Simulation summary

When Li_i in α-NiS is calculated with r²SCAN, the net cell magnetic moment change ΔM for one added Li atom is 1 μB.

We ran r²SCAN on Li_i in Mo8Ga41 (R-3) and found that its net cell magnetic moment change ΔM for one added Li atom is 0.00 μB.

We ran r²SCAN on interstitial Li in Ni3Si4 (R-3m) and found that its net cell magnetic moment change ΔM for one added Li atom is 0.00 μB.